WCoPt [Imm2], (010) surface, 9.2 Å film; LDA+SOC (remark: doubtful: it includes the strain energy of another functional's geometry); surface energy: 3.72 J/m²
Au2Pd3Cr [C2/m, monoclinic]; r2SCAN (remark: not the ground state); density of states within about 0.4 eV of the Fermi level: 0.688 states/eV per atom; spin polarisation near the Fermi level: 50.08 %; largest spin moment on one atom: 3.420 μB
Hf2ZnC [P63/mmc], B substituting for C, 1 in 8; r2SCAN; density of states within about 0.4 eV of the Fermi level: 0.542 states/eV per atom
AuCoF6 [P-1], sheet, 3 layers; rVV10; largest spin moment on one atom: 2.875 μB
Sc3Pt2Sn3 [P31m]; BEEF-vdW; density of states within about 0.4 eV of the Fermi level: 0.481 states/eV per atom
AlPt2Mn, slab model of the (110) surface, about 12 Å thick, with In for the outermost Al; r2SCAN; net magnetic moment: 1.11 μB per atom
ordered Hf0.5Zr1.5S3 (0 1 0) surface [C2/m, monoclinic], 16.0 Å film; HSE06 (remark: doubtful: it includes the strain energy of another functional's geometry); surface energy: 0.66 J/m²
In3P2As (0 1 0) surface [Cc, monoclinic], 18.9 Å film; MACE-MPA-0 (machine-learned potential); surface energy: 0.50 J/m²
Ga3RhIr2Zr3 (10-10) surface [P-62m, hexagonal], 12.4 Å film; PBEsol; density of states within about 0.2 eV of the Fermi level: 0.592 states/eV per atom
Al3Cu2Rh [P4/mmm, tetragonal], Pb_Al (next to 6 Al, 4 Cu and 4 Rh), 1 in 12; vdW-DF-cx (remark: doubtful: it includes the strain energy of another functional's geometry); substitution energy: 2.87 eV
ordered HfSe1.75Te0.25 [P3m1, trigonal]; r2SCAN+D3(BJ); formation energy: -1.49 eV per atom
Pd2Au7CuSn6 [Pm], Ag substituting for Au (site 6 of 7), 1 in 14; HSE06; substitution energy: 0.11 eV
Ir2InYO7 [Imma, orthorhombic]; PBEsol; formation energy: -1.68 eV per atom
Ni6SiS2 (1 0 0) surface [I4mm, tetragonal], 6.9 Å film; r2SCAN+rVV10; work function: 4.83 eV
Fe2CuAl2Ga [I4/mmm]; PBEsol; net magnetic moment: 0.05 μB per atom
Bi2Au3Rb2Fr [R-3m, rhombohedral]; LAK; calculated widest gap near the Fermi level: 1.222 eV; calculated gap between filled and empty levels: 1.222 eV